DFT results

[TPSS] Ge3Si3N8 (R-3m, No. 166), point defect Ge_Si⁰ (4-fold site), relative to the pure elements, supercell of 28 atoms (remark: doubtful: it includes the strain energy of another functional's geometry): formation energy = 2.10 eV
[PET-OMAD-S+D3(BJ) (machine-learned potential)] Mo2SSe2Te (P3m1, No. 156), point defect Te_Mo⁰ (next to 3 S and 3 Se), relative to the pure elements, supercell of 24 atoms: formation energy = 4.97 eV
[rev-vdW-DF2] Ta5NbC3 (tantalum niobium carbide) (P1, No. 1), point defect V_Ta⁰ (site 2 of 5), relative to the pure elements, supercell of 36 atoms (remark: doubtful: it includes the strain energy of another functional's geometry): formation energy = 5.56 eV
[DFT-PBEsol] InGaNAs (P3m1, No. 156), point defect In_Ga⁰, relative to the pure elements, supercell of 36 atoms: formation energy = -0.23 eV
[MACE-MPA-0 (machine-learned potential)] zinc-blende aluminum arsenide (F-43m, No. 216), point defect Al_As⁰, 54-site supercell, μ_As at the As-rich limit: formation energy = 3.50 eV
[MACE-MPA-0+D3(BJ) (machine-learned potential)] Ga2AlN3 (gallium aluminum nitride) (P3m1, No. 156), point defect N_i⁰, relative to the pure elements, supercell of 36 atoms: formation energy = 3.42 eV
[DFT-r2SCAN] YIn2N3 (yttrium indium nitride) (P-3m1, No. 164), point defect V_Y⁰, relative to the pure elements, supercell of 24 atoms (remark: doubtful: it includes the strain energy of another functional's geometry): formation energy = 8.63 eV
[DFT-PBE] Zr-Co-Bi compound ZrCoBi (F-43m, No. 216), point defect Bi_Co⁰, relative to the pure elements, supercell of 24 atoms (remark: doubtful): formation energy = 6.71 eV
[MACE-MPA-0 (machine-learned potential)] Mg2InAl3O8 (magnesium indium aluminum oxide) (R-3m, No. 166), point defect V_Al⁰, relative to the pure elements, supercell of 28 atoms: formation energy = 11.26 eV
[BLYP] Ge5Si3 (Cm, No. 8), point defect Ge_Si⁰ (site 1 of 6), 32-site supercell, μ_Ge at the Ge-rich limit (remark: doubtful: it includes the strain energy of another functional's geometry): formation energy = 0.24 eV
[PET-OMat-S (machine-learned potential)] IrPtSi2 (iridium platinum silicide) (Pmc2_1, No. 26), point defect V_Ir⁰, relative to the pure elements, supercell of 32 atoms: formation energy = 2.24 eV
[DFT-r2SCAN] Hf3ZrO8 (hafnium zirconium oxide) (Pmm2, No. 25), point defect Zr_Hf⁰ (site 1 of 2), relative to the pure elements, supercell of 48 atoms: formation energy = 0.10 eV